First-principles data

* methylated a-SiO₂ (SiOCH model) with 2.8 Si-CH₃ and 1.4 OH per nm², reaction OH* + EtSH → SEt* + H2O (EtSH = ethanethiol), A = 1.45 nm² per cell: optB88-vdW//r²SCAN+rVV10 (remark: not checked against measurements; one patch of a glass that a learned potential made; the slab may have a lower form) ΔE, separated reactants → adsorbed products -0.09 eV, overall reaction energy, separated reactants to separated products 0.28 eV, by-product desorption energy 0.37 eV